[transition-state theory on r2SCAN+rVV10] amorphous SiO2 surface bearing 4.1 OH groups per nm², reaction EtSH → SEt* + H* (by S-H scission, opening one of the surface's Si-O bonds; EtSH = ethanethiol), supercell area 1.45 nm², p_gas = 10 Pa (remark: this method missed its lab check on sticking probabilities; a lower path may exist; one patch of a glass that a learned potential made; the product can fall back, so it assumes a further step that takes 1 s; the slab has a lower form; with estimated vibrations): log10 of the net rate per site in s⁻¹ at 150 °C, ignoring competing reactions = -14.4, log10 of the net rate per site in s⁻¹ at 250 °C, ignoring competing reactions = -14.3, log10 of the net rate per site in s⁻¹ at 350 °C, ignoring competing reactions = -14.2, log10 of the net rate per site in s⁻¹ at 450 °C, ignoring competing reactions = -14.1